DFT results

Formula, System, Theory, Remark, Absolute IR intensity A per cell (E-field perpendicular to the surface) [km/mol]
α-cristobalite SiO2(101) with 4.9 single silanols per nm², "band of the antisymmetric deformation of CH3 bonded to C (mixed with the scissor of CH2 bonded to C and N; 4 modes per cell) at the reacting site after the step O-H* + SiMe3(NEt2) → O-SiMe2(NEt2)* + CH4, 1.6 nm² cell", GGA-PBEsol, not checked against measurements; the product may have lower forms, 5.8